formula & system & theory & remark & result \\
\hline
ring fragment cyclo[C(CH3)(SiCl)CHCHCHCH] on Si-terminated ZrSi2(021), axes c < a < b & - & rev-vdW-DF2 & - & shortest Si(adsorbate)–Si(surface) bond length 2.40 Å; nearest-neighbour Si_ads–Zr_surf distance 2.69 Å; nearest-neighbour C_ads–Si_surf distance 2.02 Å; nearest-neighbour C_ads–Zr_surf distance 2.62 Å; nearest-neighbour H_ads–Zr_surf distance 2.34 Å; max. C-C bond length (adsorbate) 1.53 Å \\
SiHI2/CH-covered tetragonal WSi2(112) (Si-terminated, 6.4 CH/nm²) & 1.24 nm² cell & rev-vdW-DF2 & the surface itself rearranges; the layer rearranges into a higher form than its reference, and a lower one may exist & shortest Si(adsorbate)–Si(surface) bond length 2.39 Å; longest iodine-silicon bond length in the adsorbate 2.53 Å; d_Si–H of the adsorbed species 1.50 Å \\
SiH3SiH2SiH2 adsorbed on Si-terminated PtSi(011) (axes b < a < c) precovered with 3.8 CH3 per nm² & 1.58 nm² cell & rev-vdW-DF2 & - & shortest Si(adsorbate)–Si(surface) bond length 2.35 Å; longest silicon-hydrogen bond length in the adsorbate 1.50 Å; r(Si–Si) within the adsorbate 2.36 Å \\
SiH3/PF3-covered tetragonal MoSi2(112) (Si-terminated, 4.0 PF3/nm²) & 1.24 nm² cell & rev-vdW-DF2 & the surface itself rearranges; the layer rearranges into a lower form than its reference; an adsorbed state may be short-lived; the layer has a lower arrangement that the search missed; the search may have missed a lower arrangement of the layer & shortest Si(adsorbate)–Si(surface) bond length 2.37 Å; longest silicon-hydrogen bond length in the adsorbate 1.50 Å \\
SiH3SiH2 adsorbed on the CH3O-precovered Si-terminated TaSi2(10-12) surface (7.9 CH3O/nm²) & 1.53 nm² cell & rev-vdW-DF2 & the surface itself rearranges; an adsorbed state may be short-lived; the layer has a lower arrangement that the search missed; the search may have missed a lower arrangement of the layer; may include a further rebuilding of the surface & shortest Si(adsorbate)–Si(surface) bond length 2.37 Å; nearest-neighbour Si_ads–Ta_surf distance 2.66 Å; nearest-neighbour H_ads–Ta_surf distance 1.83 Å; nearest-neighbour H_ads–Si_surf distance 1.88 Å; longest silicon-hydrogen bond length in the adsorbate 1.89 Å; r(Si–Si) within the adsorbate 2.36 Å \\
SiH3SiHSiH3* on Ni/Si-terminated NiSi(111) with 1.9 EtCp/nm² & 1.54 nm² cell & rev-vdW-DF2 & - & shortest Si(adsorbate)–Si(surface) bond length 2.37 Å; longest silicon-hydrogen bond length in the adsorbate 1.51 Å; max. Si-Si bond length (adsorbate) 2.36 Å \\